DFT results

zinc-blende InP in F-43m, Sr on In's site, charge -1, no free-carrier scattering, 1e20 defects/cm³, 300 K, relaxation-time approximation
functional: r2SCAN + T-matrix and Boltzmann transport
remark: this method missed its lab check on dopants that give free carriers; the defect's scattering is probably a little low
phonon frequency at 50% thermal conductivity accumulation: 1.7 THz
phonon mean free path at 50% cumulative thermal conductivity: 180 nm

magnesia, Pd substituting for Mg (Pd_Mg), defect charge +2, conc. 1E20 cm-3, temp. 300 K, relaxation-time approx., w/o free-carrier scattering
functional: PBEsol (partly with r2SCAN force constants) + T-matrix and Boltzmann transport
remark: the same calculation in r2SCAN missed its lab check on dopants that give free carriers; the defect's scattering is probably a little low
phonon frequency at 50% thermal conductivity accumulation: 6.1 THz
phonon mean free path at 50% cumulative thermal conductivity: 24 nm

β-gallia, vanadium substituting for Ga, BTE-RTA at 300 K, defect density 1e20 cm⁻³, oct. Ga site, defect charge +2, no ph-e scattering
functional: HSE06 (partly with r2SCAN force constants) + T-matrix and Boltzmann transport
remark: the same calculation in r2SCAN missed its lab check on dopants that give free carriers; the defect's scattering is probably a little low; the change in the bonds probably reaches beyond the atoms calculated
phonon frequency at 50% thermal conductivity accumulation: 2.0 THz
phonon mean free path at 50% cumulative thermal conductivity: 64 nm

gallium(III) nitride, Sb substituting for Ga (Sb_Ga), q = +1, S = 1/2, n_def = 1 × 10²⁰ cm⁻³, T = 300 K, RTA solution, no scattering by free electrons or holes
functional: PBEsol (partly with r2SCAN force constants) + T-matrix and Boltzmann transport
remark: the same calculation in r2SCAN missed its lab check on dopants that give free carriers; the defect's scattering is probably a little low; leaves out scattering by the defect's spin or reorientation
phonon frequency at 50% thermal conductivity accumulation: 4.2 THz
phonon mean free path at 50% cumulative thermal conductivity: 140 nm

gallium(III) antimonide, Al interstitial (Al_i), defect charge +1, conc. 1E20 cm-3, temp. 300 K, relaxation-time approx., w/o free-carrier scattering
functional: r2SCAN + T-matrix and Boltzmann transport
remark: this method missed its lab check on dopants that give free carriers; the defect's scattering is probably a little low
phonon frequency at 50% thermal conductivity accumulation: 1.0 THz
phonon mean free path at 50% cumulative thermal conductivity: 540 nm

IGZO in R3m, As substituting for O (As_O), ordered configuration, (1 Ga, 3 Zn) environment of the O site, charge-neutral with 1 unpaired spin, N_d = 1×10²⁰ cm⁻³, 300 K, single-mode RTA
functional: HSE06 (partly with r2SCAN force constants) + T-matrix and Boltzmann transport
remark: the same calculation in r2SCAN missed its lab check; leaves out scattering by the defect's spin or reorientation; the real, disordered material conducts heat much less well
phonon frequency at 50% thermal conductivity accumulation: 1.3 THz
phonon mean free path at 50% cumulative thermal conductivity: 180 nm

zinc-blende Ge0.5Si0.5 in F-43m, Fe substituting for Si (Fe_Si), RTA at 300 K, ordered configuration, 1×10²⁰ cm⁻³ defects in the -2 charge state with 4 unpaired electrons each, without scattering by free carriers
functional: PBEsol (partly with r2SCAN force constants) + T-matrix and Boltzmann transport
remark: the same calculation in r2SCAN missed its lab check on dopants that give free carriers; leaves out scattering by the defect's spin or reorientation; the real, disordered material conducts heat much less well; sensitive to a small gap between the defect's levels
phonon frequency at 50% thermal conductivity accumulation: 1.2 THz
phonon mean free path at 50% cumulative thermal conductivity: 890 nm

zinc-blende aluminium phosphide, H interstitial (H_i), defect charge -1, conc. 1E20 cm-3, temp. 300 K, relaxation-time approx., w/o free-carrier scattering
functional: r2SCAN + T-matrix and Boltzmann transport
remark: this method missed its lab check on dopants that give free carriers; the defect's scattering is probably a little low
phonon frequency at 50% thermal conductivity accumulation: 3.5 THz
phonon mean free path at 50% cumulative thermal conductivity: 94 nm

β-trisilicon tetranitride, B substituting for Si (B_Si), neutral charge state, 1 unpaired electron, defect concentration 1 × 10²⁰ cm⁻³, T = 300 K, RTA
functional: PBEsol (partly with r2SCAN force constants) + T-matrix and Boltzmann transport
remark: the same calculation in r2SCAN missed its lab check; leaves out scattering by the defect's spin or reorientation; this method makes the pure crystal's conductivity far too high; sensitive to a small gap between the defect's levels
phonon frequency at 50% thermal conductivity accumulation: 4.1 THz
phonon mean free path at 50% cumulative thermal conductivity: 250 nm

zinc-blende ZnSe in F-43m, Sb on Se's site, charge -1, no free-carrier scattering, 1e20 defects/cm³, 300 K, relaxation-time approximation
functional: r2SCAN + T-matrix and Boltzmann transport
remark: this method missed its lab check on dopants that give free carriers; the defect's scattering is probably a little low; the change in the bonds probably reaches beyond the atoms calculated
phonon frequency at 50% thermal conductivity accumulation: 1.3 THz
phonon mean free path at 50% cumulative thermal conductivity: 110 nm

cubic boron monoarsenide in F-43m, P interstitial (P_i), defect charge +1, conc. 1E20 cm-3, temp. 300 K, relaxation-time approx., w/o free-carrier scattering
functional: PBEsol (partly with r2SCAN force constants) + T-matrix and Boltzmann transport
remark: the same calculation in r2SCAN missed its lab check on dopants that give free carriers; from a small supercell, whose images affect the defect strongly
phonon frequency at 50% thermal conductivity accumulation: 4.3 THz
phonon mean free path at 50% cumulative thermal conductivity: 92 nm

germanium, B interstitial (B_i), defect charge -1, conc. 1E20 cm-3, temp. 300 K, relaxation-time approx., w/o free-carrier scattering
functional: r2SCAN + T-matrix and Boltzmann transport
remark: this method missed its lab check on dopants that give free carriers; rough, as its electronic state depends on the k-points
phonon frequency at 50% thermal conductivity accumulation: 0.93 THz
phonon mean free path at 50% cumulative thermal conductivity: 690 nm